DFT results

BLYP gives Sr2AuP (space group R3m) a transverse speed of sound in a polycrystal of 1.762 km/s and an elastic Debye temperature of 181.4 K. PBEsol gives Fe$_4$Si$_3$Ge (space group Im-3m) a transverse speed of sound in a polycrystal of 3.694 km/s and an elastic Debye temperature of 561.2 K. HSE03 gives Rb3AuI2 (space group Immm) a transverse speed of sound in a polycrystal of 1.123 km/s and an elastic Debye temperature of 101.2 K. PET-OMat-S (machine-learned potential) predicts that PdAuNi$_2$Sn$_8$ (space group I4/mmm) has a transverse speed of sound in a polycrystal of 1.022 km/s and an elastic Debye temperature of 122.0 K. PBEsol predicts that BiLi₂RbBr₅Cl (space group P1, no. 1) has a transverse speed of sound in a polycrystal of 1.322 km/s and an elastic Debye temperature of 136.6 K. PET-OMat-S (machine-learned potential) predicts that MgZnCdSe3 (space group P21) has a transverse speed of sound in a polycrystal of 2.021 km/s and an elastic Debye temperature of 225.7 K. PBEsol predicts that AgBi$_3$O$_6$ (space group P2/m) has a transverse speed of sound in a polycrystal of 1.850 km/s and an elastic Debye temperature of 250.4 K. MACE-MPA-0+D3(BJ) (machine-learned potential) predicts that Hg$_2$Mg$_3$ZnS$_4$Se$_2$ (space group Pm) has a transverse speed of sound in a polycrystal of 1.734 km/s and an elastic Debye temperature of 201.7 K. r2SCAN gives Sn$_2$Zn$_2$Se$_3$Te (space group C2) (remark: doubtful: it relaxed to a cell whose proportions differ from the given one's by over 8%) a transverse speed of sound in a polycrystal of 1.597 km/s and an elastic Debye temperature of 175.1 K. PBEsol predicts that Sc$_2$Co$_3$Pt (space group R-3m) has a transverse speed of sound in a polycrystal of 2.823 km/s and an elastic Debye temperature of 389.6 K. PBEsol predicts that WPt$_2$Cu (space group Pmmm) has a transverse speed of sound in a polycrystal of 2.519 km/s and an elastic Debye temperature of 346.3 K. HISS+SOC gives Ag$_2$Ga$_2$STe$_3$ (space group C2) a transverse speed of sound in a polycrystal of 1.880 km/s and an elastic Debye temperature of 206.6 K. HSE06 gives Cd$_2$Mg$_3$ZnS$_6$ (space group P1) a transverse speed of sound in a polycrystal of 2.559 km/s and an elastic Debye temperature of 300.5 K. LDA gives Al$_4$PAs$_2$Sb (space group P-42m) a transverse speed of sound in a polycrystal of 3.260 km/s and an elastic Debye temperature of 379.0 K. PET-OMat-S (machine-learned potential) gives Sc4Fe3RuIn4 (space group Imm2) a transverse speed of sound in a polycrystal of 2.505 km/s and an elastic Debye temperature of 318.7 K. PBEsol predicts that HfTi2O (space group Cmmm) has a transverse speed of sound in a polycrystal of 3.437 km/s and an elastic Debye temperature of 469.6 K.